Computed values

r2SCAN meta-GGA predicts that HMgOF (Pmn2$_{1}$) has a bulk modulus B of 102 GPa. r2SCAN meta-GGA gives a neutral Se antisite on the S site (Se$_{\mathrm{S}}$) (next to 3 Ge) in ordered Sn$_{0.5}$Ge$_{0.5}$SSe (P3m1) (24-site supercell, all Δμ = 0 relative to the elemental phases) (remark: doubtful: it includes the strain energy of another functional's geometry) a formation energy of 0.05 eV. HSE06 hybrid DFT predicts that YbNiGa (Pnma) has a density of states within about 0.4 eV of the Fermi energy of 0.547 states/eV per atom. DFT (PBEsol) gives the (11-20) surface of VMo2CrN4 (P3m1) (6.9 Å film) a density of states within about 0.2 eV of the Fermi energy of 0.677 states/eV per atom. SOGGA11 predicts that SrYAuS$_{3}$ (P2$_{1}$/m) has a formation enthalpy of -1.49 eV atom⁻¹. SevenNet-l3i5+D3(BJ) (machine-learned potential) predicts that a freestanding sheet of Sn$_{3}$PtS$_{8}$ (P2/m) (thickness 1 layer) has a formation enthalpy of -0.42 eV atom⁻¹. MACE-MPA-0 (machine-learned potential) gives Y6C2PS3 (C2/m) (remark: without LO-TO splitting) a highest Γ-point phonon frequency of 389 1/cm. HSE06 hybrid DFT gives a freestanding sheet of ordered AuBr$_{0.5}$I$_{0.5}$ (remark: doubtful) an electron affinity (EA) of 2.61 eV. DFT (PBEsol) predicts that Nb2Ir2In (P4/mbm) has a formation enthalpy of -0.39 eV atom⁻¹. r2SCAN meta-GGA predicts that BaMg$_{6}$Ag$_{2}$Au$_{2}$ (Amm2) has a mean separation ⟨d⟩ between gold and its 8 closest neighbors of 2.837 angstrom. HSE06 hybrid DFT predicts that a (100) slab of Mg$_{5}$Ga$_{4}$Al$_{4}$ (I4/m) (thickness t = 7.7 Å) has a calculated electronic band gap of 0.00 eV. HSE06+D3 gives a freestanding sheet of PbZnTe$_{2}$ (R3m) (thickness 1 layer) a calculated electronic band gap of 1.90 eV.